beryllium zinc oxide Be3ZnO4 (space group I-42m), (100) slab, t_film = 4.0 Å by HSE (remark: doubtful: the cells may differ in a second way, such as a distortion that only some of them made, so their differences needn't come from the stated change) → CBM depth below vacuum 5.19 eV
NaBaAgSnSe4 (100) (space group I-4), t_film = 14.8 Å by GGA-PBEsol → CBM depth below vacuum 4.25 eV